Q: What does binary-encounter-Bethe (BEB) theory on G0W0 levels//ωB97X-D3(BJ) give for gaseous FeO(OH) (name: hydroxooxoiron) (remark: not checked against measurements; a ground state's spin is unsure)?
A: The electron-impact TICS at 12 eV is 0.172 Å², the electron-impact TICS at 15 eV is 0.983 Å², the electron-impact TICS at 20 eV is 2.41 Å², the electron-impact TICS at 30 eV is 4.45 Å², the electron-impact TICS at 50 eV is 6.46 Å² and the electron-impact TICS at 70 eV is 7.17 Å².

Q: What does PBEsol on HSE06 geometries give for the Hf-N pair (Hf_Si–N_O) in α-quartz O2Si (charge +1, spin 1, about C1 symmetry, nucleus: O with 1 Si at 1.61 Å and 1 Hf at 1.88 Å, 2.86 Å from the atom with the most spin)?
A: The ¹⁷O A_iso is -1.49 MHz, the electron–nuclear dipolar coupling constant T for ¹⁷O (A∥ = A_iso + 2T) is -2.06 MHz, the ¹⁷O quadrupole coupling constant is -2.37 MHz and the net spin within the atom's Voronoi cell is 0.025 electrons.

Q: What does r2SCAN+rVV10 give for Mn on Pb's site in rock-salt PbSe (Fm-3m)?
A: The unpaired-spin count for q = 0 is 5 and the local magnetic moment on the Mn atom in charge state 0, within its PAW sphere is 4.46 Bohr magnetons.

Q: What does LDA give for ZnO, layered hexagonal, buckling suppressed by constraint, Ga dopant on 12.5% and compensating V_cation on 6.25% of cation sites (stress-free, one quasi-random Zn39Ga6O48 cell)?
A: The a-axis lattice constant is 3.360 angstrom and the unit-cell parameter c is 4.401 angstrom.